Q: What does r2SCAN+U give for orthorhombic La2Co2O5 (space group No. 62)?
A: The heat of formation is -2.62 eV atom⁻¹.

Q: What does r2SCAN give for triclinic YMoO4 (space group No. 2)?
A: The heat of formation is -2.86 eV atom⁻¹.

Q: What does r2SCAN+rVV10 give for orthorhombic Ag4Se (space group No. 31)?
A: The heat of formation is -0.06 eV atom⁻¹.

Q: What does r2SCAN+rVV10 give for monoclinic Mg2Fe2Se5 (space group No. 12)?
A: The heat of formation is -0.74 eV atom⁻¹.